- CaMnF4 (Cmc2_1): DFT-PBE total magnetic moment per atom 0.0 Bohr magnetons per atom
- CsTl2CrTe3 (Pm): DFT-r2SCAN (remark: the magnetic order is undecided) total magnetic moment per atom 0.4 Bohr magnetons per atom
- K2CrO3 (C2/c): r2SCAN+U (remark: the magnetic order is undecided) total magnetic moment per atom 0.3 Bohr magnetons per atom
- La2AgAl (P4/mmm): DFT-r2SCAN total magnetic moment per atom 0.0 Bohr magnetons per atom
- AgAuTe4 (P2/c): r2SCAN+rVV10 total magnetic moment per atom 0.0 Bohr magnetons per atom
- Ag5BiS4 (Cmc2_1): r2SCAN+D4 total magnetic moment per atom 0.0 Bohr magnetons per atom
- Tl2MnSiSe4 (I-42m): DFT-r2SCAN total magnetic moment per atom 0.0 Bohr magnetons per atom
- Cu2MgS2 (P-3m1): r2SCAN+rVV10 total magnetic moment per atom 0.0 Bohr magnetons per atom
- Mn2FeAsO6 (R3): PBE0 total magnetic moment per atom 0.5 Bohr magnetons per atom
- SrBiFe2O6 (R-3): DFT-r2SCAN total magnetic moment per atom 0.4 Bohr magnetons per atom
- MnO2 (P-31m): r2SCAN+U total magnetic moment per atom 0.0 Bohr magnetons per atom
- CuS (R-3m): DFT-r2SCAN total magnetic moment per atom 0.0 Bohr magnetons per atom
- LiFeO2 (Pnnm): DFT-r2SCAN total magnetic moment per atom 0.0 Bohr magnetons per atom
- HoS (Fm-3m): DFT-r2SCAN (remark: 4f moments left out) total magnetic moment per atom 0.0 Bohr magnetons per atom
- LuCu2Si2 (I4/mmm): DFT-r2SCAN total magnetic moment per atom 0.0 Bohr magnetons per atom
- HgPt2I6 (P-1): r2SCAN+rVV10 total magnetic moment per atom 0.0 Bohr magnetons per atom